Calculated properties

HISS run on interstitial H near the interface of amorphous SiO2 on amorphous InGaZnO4, 4.0 Å into the amorphous InGaZnO4 from interface 2, bonded to 1 O at charge +1, bonded to 1 Ga at charge -1 (remark: one site in one model; a metastable level in HSE06; the same calculation in HSE06 missed its lab check) finished: ε(0/-1) − E_VBM, a-InGaZnO4 = 2.07 eV
HISS run on missing O atom with S added, near the boundary of amorphous Al2O3 on amorphous InGaZnO4, 6.4 Å into the amorphous InGaZnO4 from interface 1 (remark: one site in one model; a metastable level in HSE06; its depth differs with its charge; the same calculation in HSE06 missed its lab check) finished: ε(+1/0) − E_VBM, a-InGaZnO4 = 1.60 eV